MoZnAl₂ (I4/mmm, No. 139)
functional: r2SCAN meta-GGA
elastic stiffness constant C11: 265 GPa
elastic stiffness constant C12: 143 GPa
elastic stiffness constant C13: 59.2 GPa
elastic stiffness constant C33: 334 GPa
elastic stiffness constant C44: 112 GPa
elastic stiffness constant C66: 179 GPa

ScI₄ (P1̄, No. 2)
functional: r2SCAN+rVV10
average net Bader charge per Sc atom: 1.79 e
average net Bader charge per I atom: -0.45 e

RbKMo₂N₄ (I4̄, No. 82)
functional: r2SCAN meta-GGA
ΔE_f: -0.5 eV per atom

Sr₃MgPd₈ (R3m, No. 160)
functional: r2SCAN meta-GGA
ε_2^inter(0.5 eV): 58
ε_2^inter(0.75 eV): 37
ε_2^inter(1 eV): 30
ε_2^inter(1.25 eV): 28
ε_2^inter(1.5 eV): 29
ε_2^inter(2 eV): 16

La₂MgPd₄Al₃ (P4̄m2, No. 115)
functional: r2SCAN meta-GGA
unscreened free-carrier plasma energy ħω_p: 4.27 eV
lowest unscreened intraband plasma energy over electric-field directions: 3.09 eV
lowest-energy plasmon: 11.97 eV
localized surface plasmon resonance quality factor −ε_1/ε_2 at 633 nm: 0.74
absorptance averaged over the solar spectrum in the opaque limit: 33 %
visible light transmission (VLT) through a 10 nm film: 39 %

Zr₃Te (I4̄, No. 82)
functional: r2SCAN meta-GGA
average net Bader charge per Zr atom: 0.58 e
average net Bader charge per Te atom: -1.75 e

BaCuP (P2₁3, No. 198)
functional: r2SCAN meta-GGA
magnitude of the Cu quadrupole coupling constant: 61.1 MHz
highest zero-field quadrupole resonance frequency of the Cu nuclei: 30.6 MHz
EFG V_zz (P): -4.18 ×10²¹ V/m²
EFG asymmetry parameter η at the P site: 0.00

TaAu₃Po₄ (P4̄3m, No. 215)
functional: r2SCAN+rVV10
average QTAIM atomic volume of Ta: 17.8 Å³
average QTAIM atomic volume of Au: 28.1 Å³
average QTAIM atomic volume of Po: 37.3 Å³

Pd₂AuGa (P4/mmm, No. 123)
functional: r2SCAN meta-GGA
DOS at E_F with SOC: 0.14 per eV per atom

NbSi (Cmcm, No. 63)
functional: r2SCAN meta-GGA
ε_2^inter(0.5 eV): 31
ε_2^inter(0.75 eV): 21
ε_2^inter(1 eV): 30
ε_2^inter(1.25 eV): 27
ε_2^inter(1.5 eV): 21
ε_2^inter(2 eV): 20

Nb3TeI3Cl4 (P3m1)
functional: HSE06 hybrid DFT
theoretical minimum direct band gap: 1.59 eV
theoretical energy gap including spin-orbit interaction: 1.44 eV
theoretical spin-orbit-corrected direct band-gap energy: 1.50 eV

monoclinic aluminum niobate
functional: HSE06 hybrid DFT
theoretical minimum direct band gap: 4.92 eV
theoretical energy gap including spin-orbit interaction: 4.67 eV

Tl₂HfBr₄F₂ (C2/m, No. 12)
functional: r2SCAN+rVV10
electron density-of-states effective mass: 1.4 m₀
300 K effective density of conduction-band states N_C: 4.1e+19 cm^-3
energy distance from the lowest conduction band to the next: 1.06 eV
effective mass of a hole (m*_h): 1.5 m₀
valence band DOS mass: 1.9 m₀
effective density of states at the valence band edge at room temperature: 6.5e+19 cm^-3

sodium disulfate (Na₂S₂O₇) (P1̄, No. 2)
functional: r2SCAN + SOC
spin-splitting energy ΔE (VB): 0.00 meV
valence-band linear Rashba/Dresselhaus spin-splitting coefficient: 0.00 eV Å
CB spin splitting: 0.00 meV
spin-splitting parameter α of the conduction band: 0.00 eV Å

Zr₂RhB₆ (Pbam, No. 55)
functional: r2SCAN meta-GGA
Zr 4d PDOS per atom integrated over occupied states: 2.9
E_F-referenced center of mass of the occupied Zr 4d partial DOS: -4.00 eV
Rh 4d PDOS per atom integrated over occupied states: 8.0
E_F-referenced center of mass of the occupied Rh 4d partial DOS: -4.29 eV
B 2p PDOS per atom integrated over occupied states: 2.5
E_F-referenced center of mass of the occupied B 2p partial DOS: -5.36 eV

Ag₄Zn₇Ga (P3̄m1, No. 164)
functional: r2SCAN meta-GGA
EFG V_zz (Ga): -3.61 ×10²¹ V/m²
EFG asymmetry parameter η at the Ga site: 0.00
magnitude of the Ga quadrupole coupling constant: 14.9 MHz
highest zero-field quadrupole resonance frequency of the Ga nuclei: 7.46 MHz